According to r2SCAN+rVV10, the band of the Si-O stretch of OH bonded to Si (mixed with the bend of OH bonded to Si; motion of the slab's own bonds; the lower in wavenumber of 2 such; one mode per cell) at the reacting site before the step O-MoCl4* + H2O → O-MoCl3(OH)* + HCl (earlier: MoCl5 binds at O-H and loses Cl as HCl) on Q³ α-cristobalite SiO2(101) surface (4.9 SiOH nm⁻²) (lateral cell size 1.6 nm²) (remark: not checked against measurements) has an infrared intensity (per cell, field normal to the surface) of 25 km/mol. According to r2SCAN+rVV10//rev-vdW-DF2, the HCOOH* → HCOO* + H* step on the (10-15) facet of Ru precovered with 0.6 p-cymene per nm² (1.69 nm² cell, cymene: p-cymene) (remark: the same calculation in rev-vdW-DF2 missed its lab check on clean surfaces' barriers; an adsorbed state may be short-lived; the search may have missed a lower arrangement of the layer) has an activation barrier from the adsorbed reactant of 0.59 eV. According to hybrid DFT (HSE06), Ag on Si's site next to interstitial H in diamond cubic Si (space group Fd-3m) (in its lowest form at each charge) (remark: the spin is unsure) has a transition level above valence band (0/-1) of 0.76 eV, a pressure coefficient of the transition level's height above the valence band (0/-1) of -30 meV/GPa and a pressure coefficient of the transition level's depth below the conduction band (0/-1) of 12 meV/GPa. At the r2SCAN on HSE06 geometries level, Al on Hf's site next to Y on Hf's site in HfO2 (space group Pca21) (charge -1, spin 1/2, about C1 symmetry) (remark: this charge is never the stable one; the electron may be partly the host's own) shows a net spin on all the Al atoms of -0.01 electrons, a net spin on all the Hf atoms of -0.01 electrons, a net spin on all the O atoms of 1.02 electrons and a net spin on all the Y atoms of 0.00 electrons. At the r2SCAN+rVV10 level, a threefold-coordinated As with a dangling bond, bonded to one As, one Ga and one In, near the interface of Al2O3 on the As-terminated In0.5Ga0.5As(001) surface (1.4 Å into the In0.5Ga0.5As from interface 2, the lower As-terminated (001) face of In0.5Ga0.5As against Al2O3, total charge 0, reaction: As-H + H2O → As-OH + H2) (remark: one path at one site in one model; an end point may not be fully relaxed; may include a change elsewhere in the stack; more than one step, with one saddle converged; not checked against measurements) shows an energy of the transition state relative to the neutral passivated site alone and H2O in the gas of 0.67 eV. According to PBE0-D3(BJ) on r2SCAN+rVV10 geometries, the reaction Si-H + NH3 → Si-NH2 + H2 of one molecule with one Si-H bond in silicon-rich hydrogenated amorphous silicon nitride (SiN:H) with 13% H (modelled as Si52N56H16) (at one 1.48 Å bond picked for a low transition state, with the attacked Si bonded to 1 H and 3 N, and the leaving H to 1 Si) (remark: not checked against measurements; the glass is a bond-switching model; other bonds change too) has an energy of the molecule beside the bond before it reacts (relative to the free gas and the empty glass) of -0.66 eV. According to DFT (r2SCAN), Pca2₁ ZrO2 with 6.25% Al on cation sites and 3.12% Cl on anion sites (cell and ions relaxed to zero stress, single Zr30Al2O62Cl2 SQS cell, single-domain state, 1 along the long axis, 3 along P measured from the fluorite phase) (remark: not checked against measurements) has a piezoelectric constant d33,f of a clamped film (along c) of -5.26 pm/V. According to rev-vdW-DF2, the band of the twist of NH2 bonded to Hf and Si (mixed with the wag of NH2 bonded to Hf and Si; one mode per cell) at the reacting site after the step N-H* + HfI4 → N-HfI3* + HI on β-Si3N4(0001) surface terminated with 6.0 NH2 and 6.0 NH per nm² (lateral cell size 1.5 nm²) (remark: not checked against measurements; the product may have lower forms) has an infrared intensity (per cell, field normal to the surface) of 4.6 km/mol. At the hybrid DFT (HSE06) level, Al on Si's site next to Ti on Hf's site in HfSiO4 (space group I41/amd) (charge +2, spin 3/2, about C1 symmetry, nucleus: O with 1 Al at 1.81 Å and 2 Hf at 2.20 to 2.37 Å, with the most spin) shows an isotropic ¹⁷O hyperfine coupling a of -15.7 MHz, an axial ¹⁷O hyperfine coupling b (A∥ = a + 2b) of -42.1 MHz, a quadrupole coupling eQVzz/h of ¹⁷O of -14.6 MHz, a field-gradient asymmetry η of 0.18, a net spin on the atom (in its Voronoi cell) of 0.850 electrons and a net s spin on the atom (in its PAW sphere) of 0.012 electrons. According to HSE06 (relaxed in HSE06) + transition-state theory with r2SCAN prefactors, one Cl atom replacing one O atom in amorphous In-Ga-Zn oxide (In:Ga:Zn atomic ratio 1:4:1) (mean of the values at the individual sites) (remark: a learned potential made the glass; not checked against measurements; a lower hop is often missed; one hop doesn't show how mobile it is) has a log10 of the lowest-barrier hop's rate per second (charge +1, Cl moves to another place, at 100 °C) of -11.1, a log10 of the lowest-barrier hop's rate per second (charge +1, Cl moves to another place, at 250 °C) of -4.2 and a log10 of the lowest-barrier hop's rate per second (charge +1, Cl moves to another place, at 400 °C) of -0.3. At the r2SCAN+rVV10//rev-vdW-DF2 level, the dissociation of adsorbed Hf(NH3)I2 into adsorbed Hf(NH2)I2 and H on the Hf/N-terminated HfN(100) surface (remark: this method puts whole depositions too far uphill) shows a reaction energy (each species adsorbed separately) of -1.54 eV. According to DFT (r2SCAN), In diffusion via vacancies in niobium mononitride (space group No. 187) (substitutional on the Nb site, paired with V_Nb) has a Bader charge of In (at the transition state) of 1.34 e, a magnetic moment of In (at the transition state) of 0 μB, a relaxation volume (at the transition state) of 1.6 Å³, a shortest In-N distance (at the transition state) of 2.28 Å and a shortest In-Nb distance (at the transition state) of 2.87 Å. According to HSE06 ΔSCF on r2SCAN geometries, a hydroxyl's O at an O vacancy holding two H (charge +2) in amorphous Ga-Zn oxide (Ga:Zn = 1:2) (remark: a learned potential made the glass; some sites include a lasting rearrangement of the glass) has a scatter (1σ) of the core-level O 1s binding-energy shift (over 7 sites) of 0.58 eV. According to HSE06 ΔSCF on r2SCAN geometries, Al on La's site next to Hf on La's site in hexagonal La2O3 (space group P-3m1) (charge -1, atom: O with 1 Al at 1.77 Å, 1 Hf at 2.34 Å and 2 La at 2.48 to 2.49 Å, 1.8 Å from the defect) (remark: such values missed their lab check) has a core-level O 1s binding-energy shift (relative to the same site in the perfect crystal) of 0.48 eV and a core-level O 1s binding-energy shift (relative to the mean over O's sites in the perfect crystal) of 0.61 eV. At the r2SCAN+rVV10//rev-vdW-DF2 level, the reaction Si3H8* + Cl* → SiH3SiH2SiH2* + HCl* on Si-terminated Mo3Si(110) precovered with 8.9 Cl per nm² (simulation cell of 1.35 nm² in the surface plane) (remark: not checked against measurements; the layer rearranges into a higher form than its reference, and a lower one may exist; the surface itself rearranges; an adsorbed state may be short-lived) shows a reaction energy (each species adsorbed separately) of 0.24 eV. According to DFT (r2SCAN), iridium impurity atoms dissolved in cobalt disilicide (space group No. 225) (chemical potentials bounded by the elemental phases or spontaneous vacancy formation, competing compounds not considered) (remark: not checked against measurements) has an equilibrium activation energy of diffusion as an interstitial, from its most stable site (Co-rich) of 3.04 eV and an equilibrium activation energy of diffusion as an interstitial, from its most stable site (Si-rich) of 3.65 eV. According to RPBE ΔSCF on r2SCAN+rVV10 geometries, a surface Mo atom (bonded to 2 O and 10 Mo, and to O of the adsorbate; 1.1 Å below the adsorbate-free surface's top heavy atom) beside the adsorbed product of the step MoO2Cl2 → MoO2Cl* + Cl* on Mo(110)-(2×1)-O (θ = 1/2, 3-fold hollow sites) (θ = 0.89 nm⁻²) (remark: its lab check passed, but had no case like this; the product may have lower forms) has a core-level Mo 3d5/2 binding energy (from the Fermi level, calibrated to one measured line) of 228.38 eV and a core-level Mo 3d5/2 binding-energy shift (relative to the substrate's own line) of 0.49 eV. According to PBEsol ΔSCF on r2SCAN+rVV10 geometries, a C atom (bonded to H, 2 C and Ir; one of 5 alike) of intact adsorbed (1,3-cyclohexadiene)(methylcyclopentadienyl)iridium on uncovered (111) face of copper (θ = 0.67 nm⁻²) (remark: not checked against measurements; partly dissociated, with a bond stretched by over 18%) has a core-level C 1s binding-energy shift (relative to C bonded to H, 2 C and Ir in gaseous Ir(MeCp)(chd), a mean over 5 such atoms, after adding the adsorbate-free surface's work function) of -0.73 eV. According to r2SCAN+rVV10, iridium (111) surface, bare before adsorption, with 23.6 × 10¹⁴ O atoms/cm² adsorbed (lateral cell area of 0.76 nm²) (remark: a rebuilt layer, which a real surface needn't reach; r2SCAN+rVV10's magnetism here may be an artefact) has a number of broken back bonds in the cell of 49. According to PBEsol ΔSCF on r2SCAN+rVV10 geometries, a surface O atom (bonded to 5 Al; 2.2 Å below the adsorbate-free surface's top heavy atom; one of 2 alike) beside the adsorbed product of the step SiH3* → SiH2* + H* (earlier: SiH3(NiPr2) dissociates at its bond to NiPr2) on clean α-Al2O3(0001) surface (θ = 0.73 nm⁻²) (remark: its lab check passed, but had no case like this; the product may have lower forms) has a core-level O 1s binding energy (from the vacuum level of the adsorbate-free surface, calibrated to one measured line) of 535.75 eV and a core-level O 1s binding-energy shift (relative to the substrate's own line) of 0.28 eV. At the r2SCAN+rVV10 level, the reaction Si-O + HF → Si-F + H-O of one molecule with one Si-O bond in amorphous Na2Si2O5 (at one 1.64 Å bond picked as typical, with the attacked Si bonded to 4 O, and the leaving O to 2 Si at an angle of 130° to the bond, with the molecule beside it, before it reacts) (remark: a learned potential made the glass; other bonds change too) shows a Bader charge of the attacked Si of 3.24 e, a Bader charge of the leaving O of -1.64 e, a Bader charge of the molecule's F of -0.82 e and a Bader charge of the transferred H of 0.69 e. At the optB88-vdW on rev-vdW-DF2 geometries level, an ordered monolayer of the phosphonic acid C10H6F17O3P (R-PO(OH)2 → RPO3H* + H*, R = 1H,1H,2H,2H-perfluorodecyl, H* on a surface anion) on bare monoclinic ZrO2(001) (2.48 molecules per nm², 2 per cell) (remark: this kind of calculation missed its lab check; such changes were mostly too negative; the surface may rebuild to a lower form; protons moved, so the layer isn't quite the equation's product; includes a rearrangement of the surface) shows a change in work function on coating (the step in the vacuum level, with no band bending) of -0.33 eV. At the DFT (PBEsol) level, an individual Zr adatom at the Rh(111) B-step with triangular microfacets shows an energy at the step's foot relative to the terrace of -0.834 eV. At the hybrid DFT (HSE06) level, the point defect Os_Si in 4H-carborundum (4H polytype, charge +1, spin 1/2, on the quasi-cubic site of Si, about Cs symmetry, nucleus: C with 3 Si at 1.90 to 1.91 Å and 1 Os at 1.98 Å, 1.98 Å from the atom with the most spin, mean of 3 alike) shows a principal ¹³C hyperfine value (smallest in size) of -3.92 MHz, a principal ¹³C hyperfine value (middle in size) of -14.5 MHz, a principal ¹³C hyperfine value (largest in size) of -15.8 MHz and a core-polarization part of the isotropic ¹³C hyperfine coupling of -1.80 MHz. According to HSE06 on r2SCAN+rVV10 geometries, rock salt GaN with Sr on 4.17% of the cation sites and Si on 4.17% of the cation sites (stress-free, one quasi-random Ga44Sr2Si2N48 cell) (remark: the same calculation in r2SCAN+rVV10 missed its lab check) has an energy relative to the wurtzite phase of 909.0 meV per formula unit. According to ωB97M-V//r2SCAN+rVV10, the reaction La* + PEt3(g) → La(PEt3)* at a top La atom (originally bonded to 9 F) on LaF3 (0001) (lateral cell area of 1.33 nm²) (remark: not checked against measurements) has a reaction energy of the ligand's uptake of -1.12 eV. According to hybrid DFT (HSE06), the Mg_Al–V_Al pair in wurtzite aluminium nitride (charge -1, spin 3/2, about Cs symmetry, nucleus: N with 2 Al at 1.83 Å and 1 Mg at 2.02 Å, with the most spin) has a principal ¹⁴N hyperfine value (smallest in size) of -1.52 MHz, a principal ¹⁴N hyperfine value (middle in size) of -1.94 MHz, a principal ¹⁴N hyperfine value (largest in size) of 33.7 MHz and a core-polarization part of the isotropic ¹⁴N hyperfine coupling of -12.0 MHz. According to DFT (PBEsol), Hf0.5Zr0.5O2:Ce (Pca2₁, Ce on 12.5% of cation sites) ((111)-oriented film at -2% epitaxial strain, biaxial, one Hf14Zr14Ce4O64 special quasirandom structure, uniform switching through the t-phase) (remark: the same calculation in r2SCAN+rVV10 missed its lab check; real films switch at far lower fields) has an intrinsic coercive field from the path's steepest slope (forward) of 6.3 MV/cm and an intrinsic coercive field from the path's steepest slope (backward) of 6.8 MV/cm. According to DD-RSH-CAM, the point defect Au_Mg in rutile magnesium difluoride (space group No. 136) (remark: spin-orbit coupling matters here, and is left out; less sure for a partly filled d or f shell; the host's gap may be too wide; this method missed its lab check) has a transition level above valence band (+1/0) of 5.82 eV, a transition level below conduction band (+1/0) of 8.40 eV, a transition level above valence band (0/-1) of 8.42 eV, a transition level below conduction band (0/-1) of 5.79 eV, a transition level above valence band (-1/-3) of 12.15 eV and a transition level below conduction band (-1/-3) of 2.06 eV. At the binary-encounter-Bethe (BEB) theory on G0W0 levels//ωB97X-D3(BJ) level, gaseous Ru(MeCp)H (name: hydrido(methylcyclopentadienyl)ruthenium) (remark: not checked against measurements) shows a peak total electron-impact ionization cross section of 23.1 Å² and an electron energy at the peak of the ionization cross section of 70 eV. At the LAK on r2SCAN geometries level, an O atom (bonded to 2 In and 2 Zn; 3.80 Å from the defect) at interstitial H (charge +1; as a hydroxyl; nearest metals Zn at 2.4 Å, Zn at 2.4 Å, In at 2.5 Å, In at 2.6 Å and In at 2.7 Å) in a-In–Ga–Zn–O with cation ratio In:Ga:Zn = 2:1:3 (remark: such values missed their lab check; a learned potential made the glass) shows a quadrupole coupling C_Q of ¹⁷O of 1.97 MHz. According to DFT (PBEsol), the point defect Gd_In in zinc-blende indium(III) arsenide (space group No. 216) (charge-neutral) (remark: the host's gap nearly or wholly closes in this functional) has an on-site force constant of Gd (in any direction) of 8.9 eV/Å².